{"formula": "Ir(111): cyclo[CH₂CH₂CH₂CH₂CH₂]* → cyclo[CH₂CH₂CH₂CH₂CH]* + H*", "xc": "harmonic transition-state theory on rev-vdW-DF2", "remark": "this method missed its lab check on barriers", "log10(kf/s⁻¹) at 200 °C": 7.2, "log10(kf/s⁻¹) at 300 °C": 8.2, "log10(kf/s⁻¹) at 400 °C": 9.0, "300 °C reverse rate constant per site at unit coverages, log10(k/s⁻¹)": 7.1, "log10 of the reaction probability per incident gas molecule at 300 °C": -2.4}
{"formula": "reaction Ru(EtCp)* → Ru(cyclo[C(CH2CH2)CHCHCHCH])* + H* on Ru(10-11)", "xc": "harmonic transition-state theory on optB88-vdW//rev-vdW-DF2", "remark": "the same calculation in rev-vdW-DF2 missed its lab check on barriers", "log10(kf/s⁻¹) at 200 °C": 6.1, "log10(kf/s⁻¹) at 300 °C": 7.2, "log10(kf/s⁻¹) at 400 °C": 7.9, "300 °C reverse rate constant per site at unit coverages, log10(k/s⁻¹)": 6.1}
{"formula": "reaction CN* → C* + N* on Mo/Si-terminated tetragonal MoSi2(110)", "xc": "harmonic transition-state theory on RPBE//rev-vdW-DF2", "log10(kf/s⁻¹) at 200 °C": -2.5, "log10(kf/s⁻¹) at 300 °C": 0.1, "log10(kf/s⁻¹) at 400 °C": 2.0, "300 °C reverse rate constant per site at unit coverages, log10(k/s⁻¹)": -9.4}
{"formula": "elementary step Al(C₂H₅)₃Cl* + ScCl₂* → Al(C₂H₅)₂Cl* + Sc(C₂H₅)Cl₂* on Al/Sc-terminated Al₃Sc(111)", "xc": "harmonic transition-state theory on rev-vdW-DF2", "remark": "this method missed its lab check on barriers; the saddle is only one stage's, and another may be higher; DFT didn't follow the whole path", "200 °C forward rate constant per site at unit coverages, log10(k/s⁻¹)": 10.3, "300 °C forward rate constant per site at unit coverages, log10(k/s⁻¹)": 10.6, "400 °C forward rate constant per site at unit coverages, log10(k/s⁻¹)": 10.9, "300 °C reverse rate constant per site at unit coverages, log10(k/s⁻¹)": 3.5}
{"formula": "loss of one I atom from adsorbed Al(CH₂CHCH₂)I to the Al/Rh-terminated RhAl(110) surface, leaving Al(CH₂CHCH₂)* and I*", "xc": "harmonic transition-state theory on optB88-vdW//rev-vdW-DF2", "remark": "the same calculation in rev-vdW-DF2 missed its lab check on barriers; DFT didn't follow the whole path", "log10(kf/s⁻¹) at 200 °C": 12.0, "log10(kf/s⁻¹) at 300 °C": 12.1, "log10(kf/s⁻¹) at 400 °C": 12.2, "300 °C reverse rate constant per site at unit coverages, log10(k/s⁻¹)": 8.7}
{"formula": "reaction Rh(Me-amd)(CO)* → Rh(CO)* + Me-amd* on Rh(111)", "case": "Me-amd: N,N'-dimethylacetamidinate", "xc": "harmonic transition-state theory on RPBE//rev-vdW-DF2", "log10(kf/s⁻¹) at 200 °C": 7.8, "log10(kf/s⁻¹) at 300 °C": 8.8, "log10(kf/s⁻¹) at 400 °C": 9.4, "300 °C reverse rate constant per site at unit coverages, log10(k/s⁻¹)": 10.5}
{"formula": "Mo(NH₂)Br* → Mo(HBr)(NH)* on the Mo/N-terminated β-Mo₂N(001) surface", "xc": "harmonic transition-state theory on optB88-vdW//rev-vdW-DF2", "remark": "the same calculation in rev-vdW-DF2 missed its lab check on barriers; the program warned about an electronic state; only an estimate, as no saddle converged", "log10(kf/s⁻¹) at 200 °C": -13.7, "log10(kf/s⁻¹) at 300 °C": -8.7, "log10(kf/s⁻¹) at 400 °C": -5.2}
{"formula": "the reaction TiBr* → Ti* + Br* on Si-terminated C54-TiSi2(111)", "xc": "harmonic transition-state theory on optB88-vdW//rev-vdW-DF2", "remark": "the same calculation in rev-vdW-DF2 missed its lab check on barriers", "log10(kf/s⁻¹) at 200 °C": 1.4, "log10(kf/s⁻¹) at 300 °C": 3.5, "log10(kf/s⁻¹) at 400 °C": 4.8, "300 °C reverse rate constant per site at unit coverages, log10(k/s⁻¹)": 13.0}